DFT results

Q: What does r²SCAN+rVV10 give for a free-standing Hf0.5Zr0.5O2 slab (parent phase: polar orthorhombic Pca21, orientation: (100), cation layers: 6) (c-axis polarization, alternating hafnium and zirconium planes, H2O uptake of 2 per 26 Å² per side) (remark: not checked against measurements)?
A: The in-plane surface stress τ in the direction of the 5.04 Å cell vector (positive in tension) is 1.03 N/m, the surface stress τ transverse to the 5.04 Å unit-cell edge (τ > 0 tensile) is -1.69 N/m and the magnitude of the surface shear stress along the 5.04 Å cell edge is 0.21 N/m.